DFT results

Formula & Space group & Method & Remark & Magnetic moment [μ_B/atom] \\
\hline
V3TeCl4 & Cm & r2SCAN meta-GGA & - & 0.00 \\
tetragonal Cu$_2$MnTe$_2$ & P$\bar{4}$m2, No. 115 & r2SCAN+rVV10 & - & 0.00 \\
Fe2Se3 & Cc & r2SCAN meta-GGA & - & 0.00 \\
rock-salt SnTe & Fm-3m & r2SCAN+rVV10 & - & 0.00 \\
orthorhombic mercury gallium telluride & Cmce, No. 64 & r2SCAN+rVV10 & - & 0.00 \\
scheelite-type lutetium arsenate & - & r2SCAN+rVV10 & - & 0.00 \\
tetragonal KNiF$_2$ & P4/mmm, No. 123 & r2SCAN+U & - & 0.00 \\
cubic LiTaIr$_2$ & Fm$\bar{3}$m, No. 225 & r2SCAN meta-GGA & - & 0.00 \\
trigonal CuScP$_2$Se$_6$ & P31c, No. 159 & r2SCAN meta-GGA & - & 0.00 \\
rhombohedral Tl$_2$PbTe$_2$ & R$\bar{3}$m, No. 166 & r2SCAN meta-GGA & - & 0.00 \\
CuNiF5 & C2/c & r2SCAN+U & - & 0.00 \\
AgBaYTe3 & Cmcm & r2SCAN meta-GGA & - & 0.00 \\
In₅RhPm & P4/mmm & r2SCAN meta-GGA & 4f moments left out & 0.00 \\
1T-titanium disulfide & - & r2SCAN+rVV10 & - & 0.00 \\
orthorhombic LaRhSb & Pnma, No. 62 & DFT (PBE) & - & 0.00 \\
NaMnFeF7 & C2/c & r2SCAN+U & - & 0.00 \\
delafossite palladium cobaltate & R$\bar{3}$m, No. 166 & DFT (PBE) & - & 0.00 \\
TbSF & P4/nmm & DFT (PBE) & 4f moments left out & 0.00 \\
hexagonal CsScSn$_2$S$_6$ & P6$_3$/mcm, No. 193 & DFT (PBE) & - & 0.00 \\
hexagonal lithium sodium carbonate & P$\bar{6}$2m, No. 189 & r2SCAN meta-GGA & - & 0.00 \\
hexagonal CsNaS & P6$_3$/mmc, No. 194 & r2SCAN meta-GGA & - & 0.00 \\
hexagonal lithium peroxide & P6$_3$/mmc, No. 194 & r2SCAN+rVV10 & - & 0.00 \\
NiCoGeO4 & Imma & r2SCAN+U & the magnetic order is undecided & 0.00 \\
tetragonal MnFeAs & P4/nmm, No. 129 & DFT (PBE) & - & 0.00 \\
monoclinic MnFeO$_3$(OH) & P2, No. 3 & r2SCAN+rVV10 & - & 0.29 \\
Co₂TbSi₂ & I4/mmm & DFT (PBE) & 4f moments left out & 0.00 \\
rhombohedral Ra$_2$MnReO$_6$ & R$\bar{3}$m, No. 166 & r2SCAN meta-GGA & - & 0.20 \\
monoclinic lead zinc tungstate & C2, No. 5 & r2SCANh & - & 0.00 \\
rhombohedral Tl$_3$NbO$_4$ & R3m, No. 160 & r2SCAN+rVV10 & - & 0.00 \\
NbRe6B3 & P63mc & r2SCAN meta-GGA & - & 0.00 \\
brannerite-type thorium titanate & - & r2SCAN meta-GGA & - & 0.00 \\
tetragonal CdZnSe$_2$ & P$\bar{4}$m2, No. 115 & r2SCAN meta-GGA & - & 0.00 \\